DFT results

1. amorphous In-Ga mixed oxide with a molar In-to-Ga ratio of 1:2, metal with a share of the trapped electrons at an O vacancy (charge 0): r²SCAN ΔSCF (remark: not checked against measurements; a learned potential made the glass; some sites may ionize in a larger cell; some sites include a lasting rearrangement of the glass) core-level In 3d binding-energy shift (relative to its element's mean in the defect-free film, mean over the 5 sites where it's bonded to 5 O) -0.31 eV
2. SiH3N(CH3)2(ads) → SiH2N(CH3)2(ads) + H(ads) on MoSi2(112) (tetragonal, Si termination, I precoverage 5.6 nm⁻²), simulation cell of 1.24 nm² in the surface plane: harmonic transition-state theory on r²SCAN+rVV10//rev-vdW-DF2 (remark: the same calculation in rev-vdW-DF2 missed its lab check on clean surfaces' barriers; the surface itself rearranges; the layer rearranges into a higher form than its reference, and a lower one may exist; the search may have missed a lower arrangement of the layer; may be too fast, as any rise to the separated fragments isn't counted) log10 of the forward rate constant in s⁻¹ (200 °C) 6.1, log10 of the forward rate constant in s⁻¹ (300 °C) 7.2, log10 of the forward rate constant in s⁻¹ (400 °C) 8.0